Sr2BiSbO6 (space group R3) was studied in PBEsol+D3(BJ), where its average volume per atom equals 15.4 A^3/atom.
Within r2SCAN, a neutral Ga monovacancy (12-fold site) in intermetallic Mg2La3Ga9 (space group C2/m) (supercell of 28 atoms) is found to have an electronic DOS in a window of about ±0.4 eV centered on the Fermi energy of 0.387 states/eV per atom.
A neutral Na interstitial in O3-NaTiS2 (space group R-3m) (28-atom cell) was studied in PBEsol+DMFT, where its maximum dynamically screened moment of a d shell in the paramagnetic state equals 0.545 μ_B and its largest instantaneous d-shell magnetic moment equals 1.601 μ_B.
The (100) surface of Sc6CN2 (space group C2/m) (6.9 Å film) was studied in r2SCAN, where its surface energy γ equals 1.29 J/m2.
Within LDA, BaTaO3 (space group Pm-3m) is found to have an average volume per atom of 13.2 A^3/atom.
Within r2SCAN, a (11-20)-oriented surface of cesium scandium sulfide (CsScS2) (space group P6_3/mmc) (7.7-Å-thick slab) is found to have a CBM depth below vacuum of 1.86 eV.
Within r²SCAN+SOC, the (110) surface of NbWMo2 (space group F-43m) (4.5 Å film) is found to have a surface energy γ of 2.94 J/m2.
Within MACE-MPA-0 (machine-learned potential), CdAl4SbAs3Se (space group Pm) is found to have an average volume per atom of 25.5 A^3/atom.
intermetallic Ti6Co7Al16 (space group Fm-3m) was studied in LDA, where its electronic DOS in a window of about ±0.4 eV centered on the Fermi energy equals 0.733 states/eV per atom.
Pb replacing vanadium (7-fold site) in vanadium selenide (V5Se4) (space group I4/m) (1/15 substitution) was studied in r2SCAN, where its electronic DOS in a window of about ±0.4 eV centered on the Fermi energy equals 0.526 states/eV per atom.
a (0 0 1)-oriented intermetallic Au8Zn2Sn surface (space group C2/m) (12.8-Å-thick slab) was studied in optB88-vdW (remark: doubtful), where its electronic DOS in a window of about ±0.2 eV centered on the Fermi energy equals 0.264 states/eV per atom.
a (0 1 0)-oriented Sc3Te2S2 surface (space group C2/m) (9.4-Å-thick slab) was studied in PBEsol, where its electron work function equals 4.12 eV.